Relaxed structures from a DFT study of Al at the coincidence interface of Cu(111) with O-terminated α-Al2O3(0001)

They can include metastable forms and reference structures, such as a clean host or a free molecule. Learned potentials proposed many of the starting structures, and made any amorphous part.

A periodic cell (Al33Cu90O60), relaxed in r2SCAN with the first 33 atoms held:
183
Lattice="8.8491 2.1896 0 -6.3208 6.5688 0 -5.0566 1.4597 24.2337" pbc="T T T"
Al -5.668 4.018 20.464
Al -1.266 5.081 20.464
Al -8.868 7.306 20.464
Al -4.425 8.388 20.479
Al -0.605 2.545 20.688
Al 3.775 3.622 20.688
Al -3.803 5.859 20.688
Al 0.632 6.928 20.709
O 2.323 3.228 21.606
O -3.418 7.313 21.606
O -5.859 8.053 21.606
O -2.062 2.115 21.668
O -4.718 2.909 21.668
O -0.275 4.017 21.669
O -2.702 4.812 21.668
O -5.242 5.409 21.669
O -1.436 9.169 21.669
O 1.787 5.976 21.751
O -7.97 6.215 21.751
O -0.77 6.404 21.751
Cu -3.16 3.279 22.769
Cu 0.541 5.309 23.058
Cu -6.769 5.469 23.058
Cu -0.724 7.817 23.058
Cu -5.756 3.238 23.263
Cu -1.898 5.547 23.263
Cu -8.148 7.62 23.263
Cu -0.692 3.242 23.363
Cu 1.855 3.245 23.362
Cu -4.363 5.435 23.363
Cu -5.639 7.639 23.362
Cu -10.747 7.728 23.363
Cu -3.169 7.71 23.362
Cu -3.22 3.27 0.848
Cu 0.562 1.122 1.042
Cu 3.056 1.06 1.015
Cu -0.712 3.274 1.033
Cu 1.878 3.251 1.039
Cu 4.377 3.287 1.05
Cu 6.859 3.287 1.041
Cu -4.475 5.438 1.039
Cu -1.952 5.424 1.042
Cu 0.592 5.453 1.118
Cu 3.131 5.476 1.057
Cu -0.706 7.639 1.116
Cu 1.837 7.666 1.12
Cu -0.76 0.362 3.107
Cu -2.029 2.547 3.057
Cu 0.517 2.543 3.076
Cu 3.049 2.516 3.083
Cu 5.569 2.535 3.115
Cu -3.284 4.7 3.059
Cu -0.749 4.72 3.1
Cu 1.803 4.711 3.11
Cu 4.328 4.721 3.082
Cu -4.558 6.907 3.073
Cu -2.034 6.898 3.092
Cu 0.517 6.911 3.135
Cu 3.05 6.905 3.113
Cu -0.81 1.793 5.127
Cu 1.718 1.786 5.125
Cu 4.243 1.795 5.145
Cu -4.588 3.979 5.148
Cu -2.074 3.985 5.121
Cu 0.463 3.973 5.128
Cu 3.003 3.978 5.138
Cu 5.524 3.985 5.15
Cu -5.86 6.167 5.137
Cu -3.344 6.17 5.121
Cu -0.815 6.175 5.131
Cu 1.731 6.165 5.145
Cu 0.458 8.366 5.152
Cu 0.398 5.418 7.135
Cu 0.405 1.032 7.179
Cu -3.374 3.247 7.197
Cu -0.87 3.221 7.157
Cu 1.681 3.23 7.165
Cu 6.725 3.232 7.209
Cu 4.198 3.255 7.206
Cu -4.639 5.446 7.203
Cu -2.136 5.442 7.163
Cu 2.944 5.441 7.184
Cu -3.402 7.628 7.189
Cu -0.878 7.631 7.175
Cu 1.677 7.622 7.171
Cu 0.346 6.869 9.135
Cu 0.36 2.483 9.175
Cu -0.951 4.67 9.152
Cu 1.632 4.672 9.166
Cu 4.129 4.713 9.244
Cu -7.217 6.867 9.249
Cu -2.212 6.893 9.228
Cu 2.901 6.923 9.23
Cu -2.207 2.469 9.267
Cu 2.906 2.521 9.27
Cu 5.364 2.502 9.267
Cu -3.434 4.686 9.258
Cu -4.716 6.896 9.316
Cu 0.285 3.971 11.062
Cu -0.935 6.097 11.109
Cu 1.562 6.141 11.072
Cu -0.927 1.781 11.228
Cu 1.638 1.928 11.227
Cu -4.799 3.946 11.242
Cu 0.257 8.304 11.155
Cu -2.295 3.79 11.331
Cu 5.129 3.938 11.348
Cu -3.496 6.052 11.286
Cu -2.216 8.166 11.431
Cu -6.143 6.269 11.541
O -2.001 2.208 12.798
O -2.69 4.865 12.829
O 4.183 5.022 12.817
O -5.072 5.394 12.81
O -7.731 6.176 12.85
O -3.374 7.267 12.808
O -5.875 8.107 12.794
O -1.397 9.196 12.809
O 2.403 3.222 12.866
O -0.187 3.991 12.926
O 1.745 5.891 12.935
O -0.684 6.569 12.886
Al 1.351 4.361 13.676
Al -5.562 4.032 13.801
Al -1.261 5.168 13.794
Al -8.771 7.314 13.759
Al -4.38 8.316 13.795
Al -0.657 2.535 14.005
Al 3.895 3.586 13.965
Al -3.727 5.835 14.022
Al 0.695 7.015 14.004
O -3.485 1.736 15.02
O 0.939 2.938 14.973
O 2.733 4.759 14.965
O 0.261 5.409 14.987
O -4.766 7.028 15.042
O -7.427 7.67 15.039
O -0.32 8.127 15.046
O -3.011 8.733 15.047
O -1.604 3.756 15.052
O -4.277 4.361 15.062
O -6.62 5.019 15.061
O -2.203 6.119 15.068
Al -3.128 3.264 15.914
Al -6.29 6.578 15.925
Al -1.836 7.667 15.923
Al 1.292 4.381 16.136
Al -5.651 4.058 16.398
Al -1.276 5.09 16.396
Al -8.817 7.295 16.365
Al -4.353 8.365 16.389
O -2.166 2.27 17.238
O -4.522 2.927 17.217
O -0.868 6.632 17.234
O -3.21 7.304 17.247
O -5.901 7.943 17.211
O -1.471 9.005 17.245
O 2.261 3.347 17.267
O -0.089 4.056 17.281
O -2.768 4.621 17.256
O -5.318 5.576 17.259
O 1.702 5.736 17.287
O -7.653 6.232 17.252
Al -0.62 2.54 18.131
Al 3.825 3.638 18.131
Al -3.769 5.838 18.142
Al 0.654 6.946 18.144
Al -3.149 3.282 18.585
Al -6.303 6.571 18.597
Al -1.884 7.656 18.596
Al 1.28 4.372 18.681
O -3.668 1.785 19.446
O 0.754 2.857 19.432
O -1.595 3.579 19.45
O -4.193 4.474 19.449
O -2.383 6.147 19.448
O -4.743 6.878 19.422
O -7.37 7.752 19.441
O -2.934 8.86 19.422
O 2.842 4.698 19.457
O -6.829 5.076 19.479
O 0.238 5.572 19.489
O -0.336 7.957 19.474

A periodic cell (Al32Cu90O60), relaxed in r2SCAN with the first 33 atoms held:
182
Lattice="8.8491 2.1896 0 -6.3208 6.5688 0 -5.0566 1.4597 24.2337" pbc="T T T"
Al -5.668 4.018 20.464
Al -1.266 5.081 20.464
Al -8.868 7.306 20.464
Al -4.425 8.388 20.479
Al -0.605 2.545 20.688
Al 3.775 3.622 20.688
Al -3.803 5.859 20.688
Al 0.632 6.928 20.709
O 2.323 3.228 21.606
O -3.418 7.313 21.606
O -5.859 8.053 21.606
O -2.062 2.115 21.668
O -4.718 2.909 21.668
O -0.275 4.017 21.669
O -2.702 4.812 21.668
O -5.242 5.409 21.669
O -1.436 9.169 21.669
O 1.787 5.976 21.751
O -7.97 6.215 21.751
O -0.77 6.404 21.751
Cu -3.16 3.279 22.769
Cu 0.541 5.309 23.058
Cu -6.769 5.469 23.058
Cu -0.724 7.817 23.058
Cu -5.756 3.238 23.263
Cu -1.898 5.547 23.263
Cu -8.148 7.62 23.263
Cu -0.692 3.242 23.363
Cu 1.855 3.245 23.362
Cu -4.363 5.435 23.363
Cu -5.639 7.639 23.362
Cu -10.747 7.728 23.363
Cu -3.169 7.71 23.362
Cu -3.212 3.25 0.863
Cu 3.071 1.037 1.035
Cu 1.884 3.227 1.044
Cu -0.701 3.253 1.048
Cu 0.57 1.096 1.061
Cu 4.384 3.266 1.06
Cu 6.871 3.266 1.056
Cu -4.468 5.42 1.053
Cu -1.944 5.404 1.052
Cu 0.599 5.432 1.128
Cu 3.137 5.455 1.067
Cu -0.699 7.618 1.129
Cu 1.843 7.645 1.13
Cu -0.744 0.315 3.132
Cu -2.008 2.506 3.086
Cu 0.535 2.497 3.104
Cu 3.062 2.474 3.101
Cu 5.583 2.496 3.135
Cu -3.266 4.659 3.087
Cu -0.734 4.678 3.124
Cu 1.817 4.668 3.127
Cu 4.343 4.68 3.1
Cu -4.538 6.864 3.108
Cu -2.015 6.851 3.125
Cu 3.065 6.863 3.132
Cu 0.53 6.868 3.158
Cu -0.784 1.719 5.16
Cu 1.743 1.724 5.175
Cu 4.259 1.731 5.166
Cu -2.043 3.927 5.163
Cu 0.489 3.909 5.158
Cu 3.024 3.915 5.161
Cu 5.551 3.929 5.181
Cu -5.835 6.099 5.173
Cu -3.314 6.103 5.178
Cu -0.785 6.107 5.181
Cu 1.752 6.103 5.173
Cu 4.285 6.105 5.179
Cu 0.468 8.307 5.181
Cu 0.435 0.929 7.233
Cu -0.824 3.113 7.181
Cu -3.325 3.179 7.244
Cu 1.716 3.174 7.223
Cu 4.24 3.175 7.218
Cu 0.453 5.317 7.202
Cu 2.965 5.354 7.22
Cu -0.882 7.548 7.21
Cu 1.664 7.553 7.195
Cu 6.746 3.15 7.267
Cu -4.604 5.348 7.255
Cu -2.09 5.355 7.254
Cu -3.37 7.531 7.257
Cu 0.46 2.374 9.203
Cu 2.973 2.43 9.243
Cu -0.852 4.458 9.177
Cu 4.216 4.652 9.239
Cu 0.277 6.74 9.16
Cu 2.831 6.866 9.185
Cu -2.139 2.376 9.345
Cu -0.935 8.936 9.326
Cu -3.41 4.561 9.383
Cu 1.701 4.636 9.428
Cu -2.183 6.737 9.391
Cu -7.231 6.766 9.368
Cu -4.692 6.779 9.37
Cu 1.813 1.883 11.227
Cu -5.284 3.884 11.208
Cu -0.839 5.564 11.179
Cu -2.294 0.845 11.274
Cu -0.609 2.863 11.259
Cu 3.833 3.546 11.3
Cu 1.226 6.994 11.252
Cu -3.561 5.923 11.374
Cu -3.005 3.298 11.721
Cu -6.186 6.641 11.731
Cu -1.783 7.774 11.726
Cu 1.34 4.417 11.855
O 0.492 1.63 12.789
O -1.947 2.152 12.829
O 4.911 2.704 12.826
O -4.672 2.882 12.809
O 2.486 3.23 12.823
O -0.271 3.995 12.837
O -2.699 4.873 12.816
O -5.108 5.419 12.782
O -7.831 6.185 12.784
O -0.71 6.553 12.829
O -3.404 7.266 12.824
O 1.733 5.987 12.854
Al -5.634 4.038 13.829
Al -1.24 5.141 13.826
Al -8.795 7.315 13.842
Al -4.371 8.402 13.837
Al -0.582 2.577 14.063
Al 3.841 3.668 14.069
Al -3.755 5.852 14.066
Al 0.667 6.952 14.053
O 0.942 2.856 15.044
O -1.615 3.755 15.043
O 2.813 4.849 15.044
O -6.648 5.05 15.043
O 0.145 5.482 15.048
O -4.776 7.035 15.042
O -7.427 7.668 15.044
O -0.343 8.133 15.044
O -3.483 1.76 15.05
O -4.276 4.383 15.05
O -2.229 6.14 15.056
O -3.006 8.762 15.052
Al -3.127 3.298 15.935
Al 1.292 4.395 15.934
Al -6.288 6.578 15.938
Al -1.862 7.676 15.939
Al -5.665 4.022 16.395
Al -1.239 5.12 16.393
Al -8.82 7.308 16.401
Al -4.398 8.404 16.398
O 2.262 3.382 17.246
O -3.235 7.328 17.248
O -5.913 7.925 17.246
O -2.161 2.282 17.253
O -4.501 2.95 17.252
O -0.079 4.051 17.253
O -2.75 4.642 17.254
O -5.328 5.561 17.256
O 1.674 5.742 17.261
O -7.665 6.233 17.262
O -0.896 6.659 17.263
O -1.478 9.02 17.256
Al -0.611 2.56 18.129
Al 3.809 3.652 18.129
Al -3.775 5.845 18.129
Al 0.65 6.938 18.142
Al -3.149 3.287 18.59
Al 1.279 4.378 18.597
Al -6.309 6.575 18.599
Al -1.889 7.663 18.599
O 0.757 2.872 19.433
O -4.748 6.876 19.432
O -2.937 8.863 19.431
O -3.67 1.789 19.461
O -1.598 3.583 19.461
O -4.191 4.479 19.461
O 2.83 4.701 19.458
O -6.83 5.08 19.49
O 0.24 5.569 19.488
O -2.388 6.154 19.459
O -7.372 7.755 19.458
O -0.34 7.96 19.489

A periodic cell (Al33Cu89O60), relaxed in r2SCAN with the first 33 atoms held:
182
Lattice="8.8491 2.1896 0 -6.3208 6.5688 0 -5.0566 1.4597 24.2337" pbc="T T T"
Al -5.668 4.018 20.464
Al -1.266 5.081 20.464
Al -8.868 7.306 20.464
Al -4.425 8.388 20.479
Al -0.605 2.545 20.688
Al 3.775 3.622 20.688
Al -3.803 5.859 20.688
Al 0.632 6.928 20.709
O 2.323 3.228 21.606
O -3.418 7.313 21.606
O -5.859 8.053 21.606
O -2.062 2.115 21.668
O -4.718 2.909 21.668
O -0.275 4.017 21.669
O -2.702 4.812 21.668
O -5.242 5.409 21.669
O -1.436 9.169 21.669
O 1.787 5.976 21.751
O -7.97 6.215 21.751
O -0.77 6.404 21.751
Cu -3.16 3.279 22.769
Cu 0.541 5.309 23.058
Cu -6.769 5.469 23.058
Cu -0.724 7.817 23.058
Cu -5.756 3.238 23.263
Cu -1.898 5.547 23.263
Cu -8.148 7.62 23.263
Cu -0.692 3.242 23.363
Cu 1.855 3.245 23.362
Cu -4.363 5.435 23.363
Cu -5.639 7.639 23.362
Cu -10.747 7.728 23.363
Cu -3.169 7.71 23.362
Cu -3.165 3.268 0.868
Cu 3.121 1.053 1.049
Cu 1.932 3.25 1.048
Cu 0.621 1.122 1.053
Cu -0.657 3.274 1.059
Cu 4.435 3.283 1.059
Cu 6.919 3.285 1.065
Cu -4.424 5.438 1.056
Cu -1.899 5.425 1.064
Cu 0.644 5.452 1.139
Cu 3.183 5.475 1.067
Cu -0.65 7.637 1.139
Cu 1.887 7.665 1.139
Cu -0.644 0.365 3.144
Cu -1.912 2.549 3.104
Cu 0.63 2.547 3.107
Cu 3.167 2.515 3.107
Cu 5.689 2.533 3.15
Cu -3.178 4.697 3.098
Cu -0.644 4.721 3.15
Cu 1.913 4.709 3.142
Cu 4.441 4.717 3.102
Cu -4.448 6.902 3.107
Cu -1.92 6.891 3.142
Cu 3.154 6.9 3.145
Cu 0.625 6.908 3.185
Cu -0.636 1.811 5.185
Cu 1.888 1.788 5.152
Cu 4.43 1.792 5.186
Cu -4.437 3.959 5.19
Cu -1.918 3.991 5.196
Cu 0.617 3.987 5.189
Cu 3.17 3.965 5.18
Cu 5.7 3.986 5.197
Cu 1.888 6.149 5.213
Cu -5.702 6.155 5.183
Cu -3.186 6.159 5.177
Cu -0.653 6.176 5.218
Cu 0.64 8.366 5.217
Cu 0.636 1.02 7.211
Cu 1.858 3.237 7.212
Cu -4.44 5.391 7.244
Cu -3.151 7.637 7.203
Cu -1.875 1.049 7.282
Cu -3.179 3.241 7.272
Cu -0.67 3.259 7.267
Cu 4.44 3.253 7.255
Cu 0.588 5.436 7.276
Cu 3.129 5.396 7.277
Cu -1.924 5.46 7.278
Cu -0.614 7.648 7.273
Cu 1.899 7.577 7.269
Cu 3.088 2.589 9.237
Cu -4.304 6.847 9.229
Al 0.54 2.377 9.305
Cu -1.96 2.464 9.342
Cu -3.118 4.698 9.336
Cu 1.738 4.656 9.333
Cu 4.36 4.722 9.341
Cu -6.88 6.75 9.318
Cu -1.853 7.027 9.311
Cu 5.688 2.566 9.366
Cu -5.662 4.631 9.368
Cu -0.711 4.706 9.373
Cu 0.623 6.884 9.378
Cu -1.022 1.24 11.388
Cu -1.739 3.692 11.426
Cu 5.352 4.025 11.422
Cu -4.226 4.303 11.426
Cu 2.86 4.706 11.414
Cu 0.349 5.462 11.438
Cu -2.45 6.131 11.397
Cu 2.051 7.422 11.432
Cu -0.487 7.889 11.428
Cu 0.954 3.106 11.477
Cu -5.031 6.936 11.456
Cu -2.802 8.618 11.472
O 0.427 1.591 12.805
O -2.024 2.162 12.825
O 4.867 2.648 12.824
O -4.683 2.875 12.837
O 2.443 3.23 12.804
O -0.287 3.982 12.819
O -2.747 4.821 12.836
O -5.189 5.423 12.813
O 1.703 5.937 12.804
O -0.756 6.511 12.805
O -3.473 7.234 12.789
O 0.969 8.351 12.794
Al -5.687 4.014 13.828
Al -1.26 5.117 13.826
Al -8.83 7.296 13.822
Al -4.414 8.395 13.822
Al 0.638 6.934 14.045
Al -0.624 2.566 14.054
Al 3.811 3.648 14.057
Al -3.794 5.835 14.051
O -3.512 1.744 15.043
O 0.91 2.844 15.035
O -1.639 3.741 15.043
O -4.308 4.37 15.044
O 2.784 4.831 15.04
O -6.683 5.029 15.04
O 0.12 5.469 15.042
O -2.257 6.129 15.037
O -4.802 7.023 15.032
O -7.46 7.654 15.036
O -0.371 8.116 15.04
O -3.037 8.745 15.033
Al -3.155 3.285 15.926
Al 1.268 4.381 15.928
Al -6.315 6.566 15.926
Al -1.887 7.664 15.927
Al -5.686 4.011 16.392
Al -1.26 5.11 16.39
Al -8.842 7.297 16.389
Al -4.42 8.393 16.388
O -2.179 2.272 17.248
O -4.519 2.942 17.248
O 2.245 3.37 17.24
O -0.096 4.043 17.25
O -2.77 4.634 17.248
O -5.346 5.553 17.249
O -3.253 7.32 17.239
O -5.932 7.916 17.239
O -1.499 9.011 17.249
O 1.656 5.731 17.259
O -7.683 6.226 17.258
O -0.914 6.65 17.258
Al -0.626 2.552 18.125
Al 3.795 3.644 18.126
Al -3.791 5.839 18.125
Al 0.635 6.932 18.139
Al -3.158 3.281 18.585
Al 1.27 4.373 18.594
Al -6.319 6.57 18.593
Al -1.898 7.658 18.593
O 0.75 2.867 19.43
O -4.756 6.872 19.43
O -2.943 8.859 19.43
O -3.676 1.785 19.459
O -1.605 3.58 19.459
O -4.196 4.476 19.459
O 2.822 4.697 19.457
O -6.836 5.076 19.488
O 0.234 5.566 19.488
O -2.395 6.15 19.457
O -7.377 7.752 19.456
O -0.348 7.957 19.487

A periodic cell (Al33Cu90O60), relaxed in r2SCAN with the first 33 atoms held:
183
Lattice="8.8491 2.1896 0 -6.3208 6.5688 0 -5.0566 1.4597 24.2337" pbc="T T T"
Al -5.668 4.018 20.464
Al -1.266 5.081 20.464
Al -8.868 7.306 20.464
Al -4.425 8.388 20.479
Al -0.605 2.545 20.688
Al 3.775 3.622 20.688
Al -3.803 5.859 20.688
Al 0.632 6.928 20.709
O 2.323 3.228 21.606
O -3.418 7.313 21.606
O -5.859 8.053 21.606
O -2.062 2.115 21.668
O -4.718 2.909 21.668
O -0.275 4.017 21.669
O -2.702 4.812 21.668
O -5.242 5.409 21.669
O -1.436 9.169 21.669
O 1.787 5.976 21.751
O -7.97 6.215 21.751
O -0.77 6.404 21.751
Cu -3.16 3.279 22.769
Cu 0.541 5.309 23.058
Cu -6.769 5.469 23.058
Cu -0.724 7.817 23.058
Cu -5.756 3.238 23.263
Cu -1.898 5.547 23.263
Cu -8.148 7.62 23.263
Cu -0.692 3.242 23.363
Cu 1.855 3.245 23.362
Cu -4.363 5.435 23.363
Cu -5.639 7.639 23.362
Cu -10.747 7.728 23.363
Cu -3.169 7.71 23.362
Cu -3.212 3.267 0.847
Cu 0.571 1.121 1.042
Cu 3.067 1.055 1.017
Cu 1.888 3.247 1.037
Cu -0.703 3.272 1.034
Cu 4.387 3.282 1.045
Cu 6.869 3.285 1.038
Cu -4.468 5.436 1.039
Cu -1.943 5.421 1.042
Cu 0.6 5.45 1.121
Cu 3.138 5.474 1.055
Cu -0.697 7.634 1.118
Cu 1.843 7.665 1.119
Cu -0.742 0.362 3.103
Cu -2.013 2.544 3.053
Cu 0.535 2.545 3.079
Cu 3.072 2.509 3.077
Cu 5.592 2.528 3.109
Cu -3.269 4.692 3.058
Cu -0.735 4.714 3.106
Cu 1.82 4.705 3.115
Cu 4.343 4.712 3.07
Cu -4.539 6.901 3.072
Cu -2.014 6.887 3.097
Cu 0.535 6.905 3.143
Cu 3.063 6.9 3.11
Cu -0.787 1.803 5.121
Cu 1.747 1.784 5.113
Cu 4.285 1.779 5.134
Cu -4.572 3.955 5.13
Cu -2.051 3.976 5.127
Cu 0.485 3.981 5.143
Cu 3.029 3.957 5.135
Cu 5.549 3.974 5.136
Cu -5.841 6.164 5.127
Cu -3.315 6.151 5.121
Cu -0.781 6.162 5.151
Cu 1.757 6.154 5.16
Cu 0.491 8.36 5.154
Cu 0.428 1.046 7.144
Cu -4.624 5.4 7.149
Cu -3.349 7.617 7.141
Cu -2.085 1.049 7.194
Cu -3.353 3.225 7.182
Cu -0.831 3.24 7.178
Cu 1.697 3.232 7.166
Cu 4.246 3.232 7.194
Cu -2.085 5.419 7.181
Cu 0.442 5.426 7.207
Cu 2.971 5.39 7.193
Cu -0.815 7.615 7.186
Cu 1.699 7.605 7.183
Cu -4.669 6.866 9.131
Cu -2.135 2.502 9.237
Cu 0.386 2.463 9.21
Cu 2.903 2.503 9.2
Cu -3.397 4.664 9.211
Cu 2.893 6.844 9.191
Cu -7.164 6.852 9.227
Cu -2.132 6.894 9.197
Cu 5.449 2.488 9.252
Cu -0.856 4.672 9.258
Cu 1.639 4.667 9.267
Cu 4.215 4.698 9.279
Cu 0.353 6.857 9.286
Cu -4.706 5.434 11.086
Cu -3.532 7.589 11.121
Cu -2.105 1.021 11.162
Cu -0.915 3.159 11.235
Cu 1.499 3.153 11.248
Cu 4.064 3.237 11.247
Cu -2.191 5.493 11.164
Cu 1.628 7.544 11.205
Cu 2.896 5.354 11.257
Cu 0.347 5.383 11.405
Cu -1.042 7.713 11.389
Cu -3.322 3.29 11.572
O -1.959 2.164 12.777
O -4.679 2.859 12.834
O 2.487 3.285 12.827
O -0.175 3.992 12.822
O -2.719 4.768 12.849
O 1.743 6.011 12.768
O -0.708 6.502 12.813
O -1.418 9.164 12.837
O 0.485 1.563 12.872
O -5.169 5.467 12.929
O -7.783 6.203 12.892
O -3.369 7.227 12.912
Al -6.248 6.635 13.646
Al -5.638 3.963 13.808
Al -1.227 5.093 13.777
Al -8.861 7.356 13.795
Al -4.312 8.449 13.767
Al -0.545 2.64 13.987
Al 3.838 3.642 14.016
Al -3.678 5.809 14.011
Al 0.607 6.912 14.015
O -7.337 7.613 14.949
O -3.471 1.748 15.046
O -1.589 3.729 15.037
O -6.655 5.146 14.961
O 0.155 5.475 15.036
O -4.869 6.974 14.987
O 0.958 2.847 15.058
O -4.283 4.37 15.066
O 2.812 4.86 15.052
O -2.212 6.109 15.053
O -0.342 8.137 15.054
O -3.021 8.752 15.067
Al -3.106 3.29 15.922
Al 1.293 4.394 15.928
Al -1.873 7.653 15.923
Al -6.294 6.566 16.124
Al -5.622 3.985 16.399
Al -1.233 5.112 16.376
Al -8.867 7.28 16.398
Al -4.396 8.435 16.381
O -2.139 2.255 17.217
O 2.264 3.393 17.25
O -0.072 4.053 17.249
O -2.743 4.626 17.245
O 1.681 5.762 17.231
O -3.259 7.31 17.214
O -4.479 2.925 17.253
O -5.335 5.532 17.278
O -7.678 6.241 17.277
O -0.9 6.654 17.253
O -5.897 7.924 17.266
O -1.501 9.004 17.257
Al -0.612 2.566 18.13
Al 3.807 3.645 18.142
Al -3.763 5.834 18.131
Al 0.641 6.924 18.146
Al -3.148 3.279 18.589
Al 1.282 4.374 18.598
Al -1.891 7.659 18.596
Al -6.309 6.573 18.675
O 0.755 2.868 19.424
O -1.596 3.581 19.445
O -4.19 4.477 19.45
O 2.833 4.703 19.447
O -2.388 6.15 19.444
O -4.738 6.875 19.43
O -2.941 8.859 19.422
O -3.667 1.782 19.45
O -6.833 5.072 19.488
O 0.241 5.568 19.474
O -7.378 7.76 19.455
O -0.338 7.957 19.477

A slab (Al33Cu89O60), relaxed in r2SCAN with the first 33 atoms held:
182
Lattice="8.8491 2.1896 0 -6.3208 6.5688 0 0 0 36.83" pbc="T T F"
Al 1.896 1.819 15.084
Al 6.302 2.927 15.069
Al -1.266 5.081 15.069
Al 3.181 6.208 15.069
Al -0.605 2.545 15.293
Al 3.775 3.622 15.293
Al -3.803 5.859 15.293
Al 0.632 6.928 15.314
O 2.903 0.744 16.211
O 0.462 1.484 16.211
O 2.323 3.228 16.211
O 4.885 2.6 16.274
O -0.275 4.017 16.274
O 6.787 4.305 16.273
O -2.702 4.812 16.273
O 4.131 5.099 16.273
O 3.607 7.599 16.274
O 7.2 1.836 16.356
O 1.787 5.976 16.356
O -0.77 6.404 16.356
Cu 5.689 5.469 17.374
Cu 0.541 5.309 17.663
Cu 2.08 7.659 17.663
Cu -0.724 7.817 17.663
Cu 7.022 3.241 17.867
Cu 3.093 5.428 17.867
Cu -1.898 5.547 17.867
Cu 0.682 1.07 17.967
Cu 3.152 1.141 17.967
Cu -0.692 3.242 17.968
Cu 1.855 3.245 17.967
Cu 4.423 3.349 17.968
Cu -4.363 5.435 17.968
O -3.718 4.334 6.498
O 4.138 5.764 7.091
O -0.111 5.979 7.245
O 0.677 1.385 7.349
O -0.789 3.369 7.272
O 3.117 3.211 7.376
O 1.3 5.551 7.427
O -4.463 6.942 7.357
O 0.825 8.274 7.449
O -1.96 2.46 7.488
O 4.543 2.614 7.468
O -2.943 5.09 7.49
Al 6.335 3.03 8.122
Al 2.84 6.123 8.248
Al 2.048 1.954 8.284
Al -1.262 4.922 8.252
Al 0.494 7.05 8.675
Al -0.567 2.43 8.819
Al -3.872 5.898 8.85
Al 3.883 3.585 8.969
O 0.989 2.91 9.517
O -2.222 6.159 9.515
O 2.163 7.228 9.52
O 5.421 4.006 9.583
O 2.784 4.835 9.562
O 4.498 6.565 9.631
O 5.855 1.594 9.674
O 3.26 2.112 9.69
O 7.698 3.22 9.66
O -1.606 3.739 9.665
O 0.093 5.467 9.655
O 1.492 0.487 9.776
Al -3.138 3.327 10.53
Al 1.254 4.404 10.527
Al -1.887 7.624 10.58
Al 2.509 8.733 10.559
Al 6.323 2.909 10.941
Al -1.232 5.105 10.945
Al 3.184 6.213 10.945
Al 1.89 1.796 11.012
O -2.187 2.271 11.835
O 4.815 2.453 11.843
O 2.251 3.375 11.804
O -0.086 4.031 11.837
O -2.766 4.653 11.816
O 4.327 5.122 11.806
O 1.668 5.741 11.813
O 1.156 8.4 11.842
O 0.368 1.359 11.855
O -0.919 6.632 11.86
O -3.247 7.306 11.862
O 3.488 7.73 11.853
Al -0.641 2.555 12.737
Al 3.795 3.647 12.731
Al -3.795 5.828 12.739
Al 0.637 6.923 12.738
Al 8.843 2.192 13.208
Al 1.269 4.367 13.193
Al 5.692 5.463 13.181
Al -1.899 7.656 13.216
O 3.371 2.294 14.024
O 0.75 2.866 14.025
O -1.606 3.583 14.047
O -4.197 4.47 14.043
O 2.824 4.699 14.038
O -4.758 6.868 14.027
O -1.065 1.185 14.055
O 5.17 3.974 14.052
O 0.236 5.565 14.072
O -2.396 6.144 14.059
O 2.011 7.26 14.08
O -0.345 7.955 14.082
Cu 0.633 6.926 19.709
Cu -1.93 2.522 19.892
Cu 5.696 2.529 19.9
Cu 8.219 2.514 19.904
Cu -3.121 4.722 19.893
Cu -0.618 4.753 19.901
Cu 1.868 4.753 19.906
Cu 4.419 4.78 19.892
Cu -1.867 6.945 19.906
Cu 3.142 6.931 19.898
Cu 0.619 2.538 19.978
Cu 3.159 2.565 19.978
Cu -4.408 6.921 19.978
Cu 6.943 1.792 21.944
Cu -0.611 6.194 21.947
Cu 1.887 6.211 21.944
Cu -0.649 1.796 21.982
Cu 1.897 1.813 22.022
Cu 4.426 1.807 21.991
Cu -1.886 3.991 21.954
Cu 0.638 4.008 21.99
Cu 3.156 4.025 21.986
Cu 5.673 3.998 21.954
Cu -5.697 6.193 21.986
Cu -3.139 6.186 21.986
Cu 4.429 6.207 21.955
Cu -0.626 3.269 24.028
Cu 4.42 3.259 24.036
Cu 6.936 3.258 24.023
Cu -1.889 5.45 24.025
Cu -4.439 5.465 24.028
Cu 0.645 5.465 24.04
Cu 3.158 5.472 24.031
Cu 5.682 5.457 24.01
Cu -0.636 7.631 24.045
Cu 1.88 7.654 24.044
Cu 0.618 1.082 24.053
Cu 3.157 1.067 24.057
Cu 1.905 3.275 24.057
Cu -1.889 2.55 26.054
Cu 3.167 2.511 26.114
Cu 5.691 2.513 26.102
Cu 0.645 2.552 26.104
Cu 8.2 2.554 26.116
Cu -3.198 4.731 26.058
Cu -0.622 4.741 26.084
Cu 1.916 4.722 26.122
Cu 4.426 4.702 26.074
Cu -4.456 6.918 26.109
Cu -1.915 6.892 26.12
Cu 0.627 6.913 26.136
Cu 3.132 6.918 26.105
Cu 5.781 3.994 28.099
Cu -1.954 4.064 28.073
Cu 4.364 6.093 28.109
Cu 1.889 1.796 28.195
Cu 4.466 1.779 28.178
Cu 7.007 1.809 28.203
Cu -0.601 1.895 28.157
Cu 3.214 3.898 28.179
Cu 0.611 4.029 28.165
Cu 1.868 6.116 28.202
Cu -5.733 6.156 28.177
Cu -3.269 6.163 28.166
Cu -0.678 6.215 28.193
Cu 3.302 2.257 30.228
Cu 0.799 2.786 30.241
Cu -4.716 6.914 30.227
Cu 2.115 7.373 30.237
Cu -0.508 7.949 30.242
Cu 7.63 3.18 30.27
Cu 2.755 4.909 30.261
Cu 0.292 5.39 30.253
Cu -2.163 6.067 30.268
Al -1.651 3.498 30.439
Cu 5.123 4.028 30.351
Cu -4.09 4.449 30.354
